Calculated properties

When Ag2Au4La [No. 139] is calculated with HSE06, the formation energy is -0.4 eV/atom.
We ran HSE06 on Ag2BGaO4 [No. 82] (under biaxial strain of -0.75% in the (001) plane) and found that its computed band gap is 2.1 eV.
When AlInS4Zn [No. 82] (under biaxial strain of +3% in the (100) plane) is calculated with r2SCAN, the static dielectric constant is 8.
We ran GW (G₀W₀@PBE) on BeCdGe2P4 [No. 82] and found that its computed smallest direct gap is 1.960 eV.
We ran rSCAN on Ag2Cs2S4Ti [No. 21] and found that its formation energy is -1.2 eV/atom.
When GeSiSn [No. 156] (under biaxial strain of -2% in the (0001) plane) is calculated with HSE06, the lowest optical phonon at the zone centre (negative if imaginary) is 48.22 cm⁻¹.
We ran PBEsol on Be5Hf [No. 191] and found that its density of states within about 0.2 eV of the Fermi level is 0.251 states/eV per atom, its Drude plasma energy (mean over directions) is 3.690 eV, its Drude plasma energy (in the basal plane) is 3.691 eV, its Drude plasma energy (along c) is 3.688 eV, its resistivity times mean free path, ρλ (mean over directions) is 18.21 10⁻¹⁶ Ω m² and its resistivity times mean free path, ρλ (in the basal plane) is 17.41 10⁻¹⁶ Ω m².
We ran HSE06 on AgAu4Mg2 [No. 139] and found that its density of states within about 0.2 eV of the Fermi level is 0.298 states/eV per atom.
We ran r2SCAN on ordered Rb0.5K0.25Na0.25AuSe0.5S0.5 [No. 44] and found that its electron effective mass is 0.42 m_e.
We ran SevenNet-l3i5 (machine-learned potential) on Cs2MgPbS2Se2 [No. 5] and found that its formation energy is -0.9 eV/atom.
We ran PBEsol on Al4BSb5 [R3m] and found that its volume is 27 Å³/atom.
We ran r2SCAN+SOC on Al3Au2HfPtTi2 [No. 38] and found that its density of states within about 0.2 eV of the Fermi level is 0.381 states/eV per atom.
When ordered TlOCl0.5I0.5 [No. 25] (under biaxial strain of +2.4% in the (001) plane) is calculated with r2SCAN+D3(BJ), the volume is 24 Å³/atom.
We ran HISS on Si2V [No. 70] and found that its density of states within about 0.2 eV of the Fermi level is 0.208 states/eV per atom.
We ran r2SCAN on Cu2S3Si [No. 36] (under biaxial strain of -3% in the (001) plane) and found that its energy relative to the unstrained cell is 18.34 meV/atom and its mean in-plane stress, positive in tension is -5.777 GPa.
When Cd3LiPt4 [No. 139] (keeping the Cd3Pt4In lattice) is calculated with r2SCAN, the lowest optical phonon at the zone centre (negative if imaginary) is 58.75 cm⁻¹.
When Cs2Cu2Cl2IBr [Amm2] (+4.5% uniaxial strain along [001], other dimensions held) is calculated with HSE06 (remark: without LO-TO splitting), the highest zone-center phonon is 220 cm-1.
We ran LDA on GeS2 [No. 14] (keeping the SiS2 lattice) and found that its lowest optical phonon at the zone centre (negative if imaginary) is 62.92 cm⁻¹.
When Al3AsPSb [No. 156] is calculated with HSE06, the computed band gap is 0.9 eV.
We ran PBEsol on zinc-blende BeS (under biaxial strain of +2% in the (110) plane) and found that its lowest optical phonon at the zone centre (negative if imaginary) is 540.8 cm⁻¹.
When Au2Nb3 [I4/mmm] (at 3 GPa) is calculated with HSEsol, the computed band gap is 0.0 eV.
When PdRhTi4 [No. 123] ((001) biaxial strain, ε∥ = -3%, ε⊥ = 0) is calculated with PET-OMat-S (machine-learned potential), the lowest optical phonon at the zone centre (negative if imaginary) is 107.9 cm⁻¹.
When InN6Y5 [No. 10] (under biaxial strain of +2.4% in the (010) plane) is calculated with HSE06 (remark: without LO-TO splitting), the highest zone-center phonon is 570 cm-1.
We ran PET-OMat-S (machine-learned potential) on AuSnSb2 [Cmmm] (at 0.5 GPa) and found that its volume is 26 Å³/atom.
When ordered Ba0.5Sr2.5SiO5 [No. 42] (under biaxial strain of -1.2% in the (001) plane) is calculated with PET-OMAD-S (machine-learned potential), the energy relative to the unstrained cell is 2.084 meV/atom and the mean in-plane stress, positive in tension is -1.939 GPa.
We ran r2SCAN on Au6Cu2Zn [No. 2] and found that its bulk modulus is 147 GPa.
We ran PBEsol on PtZnF4 [I-4] (remark: doubtful; without LO-TO splitting) and found that its highest zone-center phonon is 594 cm-1.
When Al4CoCuTa4 [No. 38] is calculated with mBEEF, the magnetic moment is 0.2 μB/atom.
We ran HISS on AgBa2CuP2 [No. 187] and found that its volume is 25 Å³/atom.
When GeO3Ti [No. 148] is calculated with PBEsol (remark: without LO-TO splitting), the highest zone-center phonon is 676 cm-1.
We ran HSE06 on Heusler Co2MnSn (-3% [110] uniaxial strain) (remark: doubtful; without LO-TO splitting) and found that its highest zone-center phonon is 245 cm-1.
When ordered Zr0.5Ti0.5Cl2F [No. 139] is calculated with SevenNet-l3i5 (machine-learned potential), the formation energy is -2.2 eV/atom.